a-SiO₂ surface, OH coverage 4.1 nm⁻², reaction O-H* + (O)2HfCl2* → (O)3HfCl* + HCl (later ligand exchange; following O-H* + HfCl4 → O-HfCl3* + HCl and then O-H* + O-HfCl3* → (O)2HfCl2* + HCl; the grafted Hf is bonded to two O and one OH of the surface), in-plane supercell area 1.45 nm² by r²SCAN+rVV10 (remark: one patch of a glass that a learned potential made) → ZPE correction to Ea -0.12 eV, ZPE correction to the reaction energy, with separated products as the final state -0.15 eV
otherwise clean Si(001)-2×1, reaction SiH3* → SiH2* + H* (decomposition of an adsorbed fragment; the group's H moves to a surface Si atom that is bonded to its site, and its Si atom bonds to a surface Si atom that is bonded to its site) at neighbouring atoms of two dimers in one row (Si-SiH3 and Si-H), 2.36 nm² cell by r²SCAN+rVV10 → ZPE correction to Ea -0.04 eV
Si0.5Ge0.5(100)-(2×1), with one H on each dimer atom, etch step (*GeH)(*Si)2Si(OH) + H2O(g) → (*Si)2Si(OH)2 + *GeH2 (H2O breaking the Si-Ge dimer bond), at the Si that starts bonded to O at 1.66, Si at 2.35, Si at 2.36 and Ge at 2.47 Å, whose 2.47 Å bond breaks, 1.22 nm² cell by r²SCAN+rVV10 (remark: one random arrangement of the alloy) → zero-point contribution to the activation barrier measured from the adsorbed reactant -0.02 eV, zero-point energy correction to the TS energy with respect to the isolated reactants 0.07 eV, zero-point energy correction to the adsorption energy prior to reaction 0.08 eV, change in zero-point energy from the separated reactants to the product 0.00 eV